Simulation summary

When SrNiTeO6 in P312 is calculated with r2SCAN+U, the mean electron mass is 3.00 electron masses. When Ce3NpRb4S8 in R-3m is calculated with r2SCAN+rVV10, the mean electron mass is 0.87 electron masses. When C8H6F3IO6S in P-1 is calculated with r2SCAN+rVV10, the mean electron mass is 3.50 electron masses. When KNa3WO5 in C2/m is calculated with r2SCAN, the mean electron mass is 5.50 electron masses. We ran r2SCAN on BaO6PdSe2 in C2/c and found that its mean electron mass is 3.50 electron masses. We ran r2SCAN+rVV10 on Ag2RbS4Ta in Ama2 and found that its mean electron mass is 1.70 electron masses. When Pr2ZnPdO6 in P21/c is calculated with r2SCAN, the mean electron mass is 1.60 electron masses. When AmK3O6Ra2 in C2/m is calculated with r2SCAN, the mean electron mass is 4.50 electron masses. When AgBr6Cs in P-1 is calculated with r2SCAN+rVV10, the mean electron mass is 0.59 electron masses. When Cl4I2TeTl2 in I4/m is calculated with r2SCAN+rVV10, the mean electron mass is 0.82 electron masses. We ran r2SCAN on NaCuPuS3 in Cmcm and found that its mean electron mass is 7.40 electron masses. We ran r2SCAN on FrS8Sc5 in C2/m and found that its mean electron mass is 1.30 electron masses. We ran r2SCAN+rVV10 on BrCl5PtTl2 in I4mm and found that its mean electron mass is 0.61 electron masses. When BaMgP2O7 in P21/c is calculated with r2SCAN, the mean electron mass is 0.53 electron masses. We ran r2SCAN+U on CuF6KNi in Ima2 and found that its mean electron mass is 4.80 electron masses. When CuF7KZr in Cmcm is calculated with r2SCAN, the mean electron mass is 10.00 electron masses.